SiO2/Si0.75Ge0.25(110) strained to Si, Si dangling bond (backed by three Si, a centre of the Pb family) with N in place of the Si near the interface, distance from interface 1 into the Si0.75Ge0.25: 1.0 Å
functional: HISS
remark: one site in one model; one charge is only metastable; the same calculation in HSE06 missed its lab check
defect transition level (0/-2) above EV of Si0.75Ge0.25: 1.88 eV